Simulation summary

GaInGe in #194 by DFT-PBEsol → mass density 6.459 g/cm3, mean nearest-neighbour (NN) spacing 2.762 Å, unit-cell edge length a 4.389 Å, lattice parameter c 7.926 Å, average distance from the Ga site to its 3 nearest neighbors 2.534 Å
PbZnSi in #194 by DFT (r2SCAN) → mass density 7.733 g/cm3, mean nearest-neighbour (NN) spacing 2.918 Å, unit-cell edge length a 5.015 Å, lattice parameter c 5.928 Å, average distance from the Zn site to its 14 nearest neighbors 3.212 Å